DFT results

Formula; Symmetry; System; Functional; Lattice constant a [Å]; Lattice constant b [Å]; Lattice constant c [Å]; Density [g/cm³]; Mean distance to the nearest neighbour [Å]; Shortest distance from O to its first shell of neighbours [Å]
LaYO3; Cm; ε_biax = +2% in the (001) plane; LDA; 14.67; 3.612; 8.687; 6.105; 2.266; 2.198